GGA-PBE run on Hf₅C₂N₃ (C2/m), P-on-N substitution (PN) (site 2 of 2), 1-in-9 replacement finished: density of states N(E) averaged over approximately EF ± 0.4 eV = 0.251 states/eV per atom
GGA-PBEsol run on HfSeTe, sheet finished: density of states N(E) averaged over approximately EF ± 0.4 eV = 0.225 states/eV per atom
PW91 run on CoNi3Si8 (Pmmm), neutral Ni vacancy (site 1 of 2), 24-atom cell finished: density of states N(E) averaged over approximately EF ± 0.4 eV = 0.287 states/eV per atom
SCAN run on W3MoSi8 (P2/m), neutral W-on-Si antisite (site 3 of 4), 24-atom cell finished: density of states N(E) averaged over approximately EF ± 0.4 eV = 0.317 states/eV per atom
revPBE run on Al7Ga (Fm-3m) finished: density of states N(E) averaged over approximately EF ± 0.4 eV = 0.391 states/eV per atom
GGA-PBEsol run on LiMg (R-3m) finished: density of states N(E) averaged over approximately EF ± 0.4 eV = 0.416 states/eV per atom
r²SCAN run on FeZr₂ (I4/mcm), Mn-on-Fe substitution (MnFe), x_Mn = 25% finished: density of states N(E) averaged over approximately EF ± 0.4 eV = 1.049 states/eV per atom
GGA-PBEsol run on NbHfO₄ (P-4m2), Sb-on-Nb substitution (SbNb), 1-in-4 replacement (remark: doubtful) finished: density of states N(E) averaged over approximately EF ± 0.4 eV = 0.298 states/eV per atom